Task: estimate the r²SCAN+rVV10, for the best-conducting or the mean polarisation result for Hg3Ag2Ge3S6 in I-4m2, tetragonal (remark: above a zero of ε1 at 2.09 eV that is too damped to count).
Answer: energy ħω_pl of the lowest plasma resonance (highest-conductivity or mean polarisation) 15.37 eV

Q: What does r²SCAN, for the best-conducting or the mean polarisation give for Ti4AlN5 in P3m1, trigonal (wavelength: 800, thickness: 10) (remark: above a zero of ε1 at 2.54 eV that is too damped to count)?
A: The energy ħω_pl of the lowest plasma resonance (highest-conductivity or mean polarisation) is 12.36 eV.

Q: What does r²SCAN, for the best-conducting or the mean polarisation give for MgAlTi6N8 in Fm-3m?
A: The energy ħω_pl of the lowest plasma resonance (highest-conductivity or mean polarisation) is 2.14 eV.

Q: What does r²SCAN, for the best-conducting or the mean polarisation give for Ti2CN in R-3m, rhombohedral (remark: above a zero of ε1 at 1.71 eV that is too damped to count)?
A: The energy ħω_pl of the lowest plasma resonance (highest-conductivity or mean polarisation) is 12.21 eV.

Task: estimate the r²SCAN, for the best-conducting or the mean polarisation result for SnCu4Mg in F-43m, cubic (remark: above a zero of ε1 at 0.58 eV that is too damped to count).
Answer: energy ħω_pl of the lowest plasma resonance (highest-conductivity or mean polarisation) 13.67 eV

Q: What does r²SCAN, for the best-conducting or the mean polarisation give for Zr2CN in R-3m (remark: above a zero of ε1 at 2.09 eV that is too damped to count)?
A: The energy ħω_pl of the lowest plasma resonance (highest-conductivity or mean polarisation) is 15.27 eV.

Task: estimate the r²SCAN, for the best-conducting or the mean polarisation result for CsAu4 in P-6m2.
Answer: energy ħω_pl of the lowest plasma resonance (highest-conductivity or mean polarisation) 5.05 eV

Task: estimate the r²SCAN, for the best-conducting or the mean polarisation result for NiLa2Te6 in Amm2, orthorhombic (wavelength: 633, thickness: 10) (remark: above a zero of ε1 at 2.24 eV that is too damped to count).
Answer: energy ħω_pl of the lowest plasma resonance (highest-conductivity or mean polarisation) 15.61 eV

Q: What does r²SCAN, for the best-conducting or the mean polarisation give for SnPd2Mg in Fm-3m, cubic?
A: The energy ħω_pl of the lowest plasma resonance (highest-conductivity or mean polarisation) is 2.26 eV.

Q: What does r²SCAN+rVV10, for the best-conducting or the mean polarisation give for HfGaNBr in Pmmn, orthorhombic?
A: The energy ħω_pl of the lowest plasma resonance (highest-conductivity or mean polarisation) is 2.63 eV.

Q: What does r²SCAN, for the best-conducting or the mean polarisation give for Mg2AlTi9N12 in R3m?
A: The energy ħω_pl of the lowest plasma resonance (highest-conductivity or mean polarisation) is 2.06 eV.

Q: What does r²SCAN, for the best-conducting or the mean polarisation give for Y6CaSbS7 in F-43m, cubic (remark: above a zero of ε1 at 1.73 eV that is too damped to count)?
A: The energy ħω_pl of the lowest plasma resonance (highest-conductivity or mean polarisation) is 17.16 eV.

Task: estimate the r²SCAN, for the best-conducting or the mean polarisation result for Al5Pd2AgO10H2 in R-3m, rhombohedral (remark: above a zero of ε1 at 1.54 eV that is too damped to count).
Answer: energy ħω_pl of the lowest plasma resonance (highest-conductivity or mean polarisation) 23.25 eV

Q: What does r²SCAN, for the best-conducting or the mean polarisation give for Al6Au2Pt in Immm, orthorhombic?
A: The energy ħω_pl of the lowest plasma resonance (highest-conductivity or mean polarisation) is 2.58 eV.

Q: What does r²SCAN, for the best-conducting or the mean polarisation give for ZrHf3O in Cm, monoclinic (remark: above a zero of ε1 at 0.24 eV that is too damped to count)?
A: The energy ħω_pl of the lowest plasma resonance (highest-conductivity or mean polarisation) is 15.41 eV.

Q: What does r²SCAN+rVV10, for the best-conducting or the mean polarisation give for YZr4N4 in I4/m (remark: above a zero of ε1 at 3.21 eV that is too damped to count)?
A: The energy ħω_pl of the lowest plasma resonance (highest-conductivity or mean polarisation) is 14.51 eV.

Q: What does r²SCAN, for the best-conducting or the mean polarisation give for W3SnO9 in P6/mmm, hexagonal?
A: The energy ħω_pl of the lowest plasma resonance (highest-conductivity or mean polarisation) is 2.66 eV.

Q: What does r²SCAN+rVV10, for the best-conducting or the mean polarisation give for TaTl3S2 in P-6m2, hexagonal (remark: above a zero of ε1 at 3.73 eV that is too damped to count)?
A: The energy ħω_pl of the lowest plasma resonance (highest-conductivity or mean polarisation) is 10.98 eV.

Task: estimate the r²SCAN+rVV10, for the best-conducting or the mean polarisation result for Sn3Ca4S5 in I4/mmm, tetragonal (remark: above a zero of ε1 at 0.96 eV that is too damped to count).
Answer: energy ħω_pl of the lowest plasma resonance (highest-conductivity or mean polarisation) 15.44 eV

Task: estimate the r²SCAN+rVV10, for the best-conducting or the mean polarisation result for ScS in P63/mmc.
Answer: energy ħω_pl of the lowest plasma resonance (highest-conductivity or mean polarisation) 2.91 eV

Task: estimate the r²SCAN+rVV10, for the best-conducting or the mean polarisation result for SnInS2 in P4/mmm, tetragonal (remark: above a zero of ε1 at 0.76 eV that is too damped to count).
Answer: energy ħω_pl of the lowest plasma resonance (highest-conductivity or mean polarisation) 15.39 eV

Task: estimate the r²SCAN, for the best-conducting or the mean polarisation result for Al4Cu in Cmmm, orthorhombic.
Answer: energy ħω_pl of the lowest plasma resonance (highest-conductivity or mean polarisation) 15.55 eV

Task: estimate the r²SCAN, for the best-conducting or the mean polarisation result for Ba3Bi4O12 in Im-3m.
Answer: energy ħω_pl of the lowest plasma resonance (highest-conductivity or mean polarisation) 1.65 eV

Q: What does r²SCAN, for the best-conducting or the mean polarisation give for Rb9Cs8O4 in P-3, trigonal (wavelength: 633, thickness: 10)?
A: The energy ħω_pl of the lowest plasma resonance (highest-conductivity or mean polarisation) is 2.38 eV.